Within r²SCAN, the (100) facet of PdPtSn8 in C222, orthorhombic (thickness t = 9.6 Å) (remark: doubtful: it includes the strain energy of another functional's geometry) is found to have a surface energy of 0.72 J/m2.